Simulation summary

Within hybrid DFT (HSE06), AgHg2O2Cl [P6222] is found to have a calculated band gap of 1.48 eV.
Within DFT-PBE, CsIO3 [R3m] is found to have a density of 4.61 g/cm³, an energy above competing phases of -138 meV/atom and a cohesive energy of 3.21 eV/atom. In the lab, CsIO3 (monoclinic) shows a density of 4.85 g/cm³.